Task: estimate the r2SCAN+rVV10 result for Se2 Te2 Ti1 W1 [No. 187] (lattice parameters set to NbWSe2Te2 values).
Answer: density of states within about 0.2 eV of the Fermi energy 0.311 states/eV per atom

Task: estimate the AM05 result for Ag1 Ni1 [No. 166].
Answer: density of states within about 0.2 eV of the Fermi energy 1.184 states/eV per atom, Fermi-surface average of vF 2.514 10⁵ m/s, spin polarization ratio near the Fermi energy -68.19 % and largest local spin magnetic moment μ_spin 0.528 Bohr magnetons

Task: estimate the DFT-LDA result for Ag1 B1 Pd2 [No. 160].
Answer: density of states within about 0.2 eV of the Fermi energy 0.244 states/eV per atom and Fermi-surface average of vF 7.448 10⁵ m/s

Task: estimate the r²SCAN result for W5Mo4 [I4/mmm] (-1% biaxial strain in the (100) plane).
Answer: density of states within about 0.2 eV of the Fermi energy 0.456 states/eV per atom, ΔE vs. the undeformed cell 6.004 meV per atom and mean in-plane stress σ∥ (positive = tensile) -6.147 GPa

Task: estimate the GGA-PBEsol result for Mo5 Pt3 [No. 65].
Answer: density of states within about 0.2 eV of the Fermi energy 0.734 states/eV per atom, isotropic shear modulus μ (Hill approximation) 139.5 GPa, Young's modulus (Voigt–Reuss–Hill average) 361.7 GPa, VRH Poisson's ratio 0.296, polycrystalline longitudinal sound velocity 5.722 km s⁻¹ and vt (polycrystal) 3.078 km s⁻¹

Task: estimate the DFT-LDA result for Ca1 Nb2 Ru3 [No. 123].
Answer: density of states within about 0.2 eV of the Fermi energy 0.482 states/eV per atom

Q: What does DFT-LDA give for Hf1 N1 Sc1 [No. 187]?
A: The density of states within about 0.2 eV of the Fermi energy is 0.366 states/eV per atom.

Task: estimate the r²SCAN result for Ga1 La4 Mg3 [No. 166] (+3% uniaxial deformation along [1-100]).
Answer: density of states within about 0.2 eV of the Fermi energy 1.087 states/eV per atom, ΔE vs. the undeformed cell 4.551 meV per atom and stress along the uniaxial loading direction (positive for tension) 1.514 GPa